First-principles data

## Ga₂InO₆Sc in R3, rhombohedral, (0001) in-plane biaxial strain of -0.75%
DFT-r2SCAN results
computed smallest direct gap: 3.359 eV